{"formula": "Al7P2As3Sb2", "sg": "#8", "xc": "PET-OMat-S (machine-learned potential)", "K0 [GPa]": 64}
{"formula": "NbRuFeIn", "sg": "#216", "xc": "vdW-DF3-opt2", "K0 [GPa]": 214}